Computed values

Ge-I, carbon at a substitutional site, at the measured lattice, charge 0, atom: Ge with 1 C at 2.10 Å and 3 Ge at 2.50 Å, 2.1 Å from the defect; PBEsol ΔSCF on r2SCAN geometries (remark: such values missed their lab check; one k-point can split like atoms by about 0.3 eV); core-level Ge 2p binding-energy shift (relative to the perfect crystal): 0.31 eV